Simulation summary

compound & space group & method & result \\
\hline
SrIrGe & P63/mmc & r2SCAN meta-GGA & volume 24 Å³/atom \\
MgNiGe2O6 & C2/c & r2SCAN+U & Neel temperature 8.1 K; mean field temperature 11 K; Curie Weiss temperature -0.91 K; magnon bandwidth 4.2 meV; fastest magnon speed 1.2 km/s; slowest magnon speed 0.66 km/s \\
orthorhombic CsNaAc$_2$O$_4$ & Cmcm, #63 & r2SCAN meta-GGA & hole mass (along a) 2.8 m_e; hole mass (along c) 5.2 m_e; hole mass (along b) 5.8 m_e \\
orthorhombic ZrPTe & Immm, #71 & r2SCAN meta-GGA & interband ε2 (0.5 eV) 24; interband ε2 (0.75 eV) 16; interband ε2 (1 eV) 16; interband ε2 (1.25 eV) 14; interband ε2 (1.5 eV) 10; interband ε2 (2 eV) 11 \\